O at an interstitial site in a-InGaZnO<sub>4</sub>, at a site where it rests at charge 0 as a peroxide ion, with O bonded to Ga at 1.94 Å, Ga at 2.32 Å, and O bonded to Ga at 1.89 Å, Zn at 2.27 Å, Zn at 2.36 Å, Fermi level at the conduction band minimum, against ½O2 by r2SCAN (remark: a learned potential made the glass; not checked against measurements, and a related check on crystals missed; one site in one model) -> formation energy (charge 0) 0.97 eV, formation energy (charge -2) -0.91 eV
α-cristobalite SiO2(101) with 4.9 single silanols per nm², N atom (in C10H31N5Ta; bonded to 2 C and Ta; one of 4 alike) of reacted Ta(NMe2)5 (turned into C10H31N5Ta (with H from the slab, on O)), coverage 0.61 per nm² by r2SCAN ΔSCF on r2SCAN+rVV10 geometries (remark: its lab check passed, but had no case like this; other products may be lower) -> core-level N 1s binding energy (from the vacuum level of the adsorbate-free surface, calibrated to one measured line) 403.20 eV